Computed values

[r2SCAN+rVV10] CuInPoSe [I212121]: CIE L* = 63, CIELAB red-green coordinate a* = 2, CIE 1976 b* coordinate = 2, C*_ab = 3
[r2SCAN] MgIn3 [I4/mmm]: shear modulus of elasticity = 10.2 GPa, elastic modulus = 28.5 GPa, Poisson's coefficient ν = 0.39, density = 6.29 g/cc, bulk modulus B = 44.6 GPa, Ranganathan–Ostoja-Starzewski anisotropy index = 0.09